Computed values

Q: What does rev-vdW-DF2 give for the band of the Si-C stretch of CH2 bonded to C and Si (2 modes per cell) at the reacting site after the step N-H* + Si(nPr)Cl3 → N-Si(nPr)Cl2* + HCl on β-Si3N4(0001) covered with NH2 (6.0 nm⁻²) and NH (6.0 nm⁻²) (1.5 nm² cell) (remark: such values missed their lab check in r2SCAN+rVV10; the product may have lower forms)?
A: The intensity-weighted ⟨ν̃_harm⟩ is 731 cm⁻¹.

Task: estimate the r²SCAN+rVV10 result for Hf0.5Zr0.5O2:Ho (Pca2₁, 12.5% cation-site substitution, 3.12% of O sites vacant for charge balance) (stress-free, one quasi-random Hf14Zr14Ho4O62 cell, single domain, axis 1 the long one and 3 along the polarization as counted from fluorite) (remark: not checked against measurements).
Answer: piezoelectric coefficient e31 0.03 C m⁻², piezoelectric coefficient e32 -1.14 C m⁻², piezoelectric coefficient e15 0.23 C m⁻² and piezoelectric coefficient e24 0.75 C m⁻²